Calculated properties

K2MgH4 (space group I4/mmm, No. 139), biaxially strained by +2.4% in the (001) plane by GGA-PBEsol -> lowest zone-center optical phonon frequency (negative if imaginary) 105.7 1/cm, average high-frequency dielectric constant 3.277, mean long-wavelength refractive index 1.810, Δn (ne − no) -0.047
NaFe2AgF7 (space group Imma, No. 74) by PBE+U -> average volume per atom 14 Å³ per atom
Zr2TiWSi4 (space group Pmm2, No. 25) by r2SCAN meta-GGA -> near-Fermi-level density of states (DOS, window half-width ≈ 0.2 eV) 0.397 states/eV per atom
Ga5AlAs6 (space group C222, No. 21) by GGA-PBE -> average volume per atom 24 Å³ per atom
Sr2RuSnO6 (space group C2/m, No. 12), [100] axis strained uniaxially by -0.5% by GGA-PBEsol -> lattice constant a 9.674 angstrom, lattice parameter b 5.610 angstrom, c lattice constant 5.705 angstrom, mass per unit volume 6.441 g/cc, avg. NN distance rNN 2.092 angstrom, min. Sn–1NN distance 2.053 angstrom
WSSe, 2D form by HSE06 hybrid DFT (remark: doubtful) -> ionization potential (IP) 6.1 eV
VNbO4 (space group I-4m2, No. 119), [001] axis strained uniaxially by -2.25% by PET-OMat-S (machine-learned potential) -> average volume per atom 13 Å³ per atom
Cr3Fe3Sn2 (space group P-6m2), +2% uniaxial strain along [0001], other dimensions held by vdW-DF-cx -> near-Fermi-level density of states (DOS, window half-width ≈ 0.2 eV) 0.698 states/eV per atom, spin polarisation near the Fermi level 16.10 %, largest local magnetic moment (spin contribution) 2.225 μ_B